According to DD-PBE0 on HSE06 geometries, the O–Nb complex (O_i–Nb_Zr) in monoclinic ZrO2 (charge -2, spin 1/2, about C1 symmetry, nucleus: Zr with 7 O at 2.05 to 2.38 Å, 3.42 Å from the atom with the most spin) (remark: hardly checked against measurements for such a metal; the isotropic part is numerically unsure by about 3 MHz; the isotropic part lacks core polarization) has an a_iso(⁹¹Zr) of -5.50 MHz.
At the hybrid DFT (HSE06) level, a Sb substitutional on Hf (SbHf) in Hf1 O4 Zr1 in Pc, monoclinic (polar orthorhombic phase, Hf and Zr in alternate (001) planes, charge 0, spin 1/2, about C1 symmetry, nucleus: Zr with 7 O at 2.05 to 2.31 Å, 3.6 Å from the atom with the most spin) (remark: this charge is never the stable one; the isotropic part is numerically unsure by about 3 MHz; the isotropic part lacks core polarization) shows an a_iso(⁹¹Zr) of 3.46 MHz.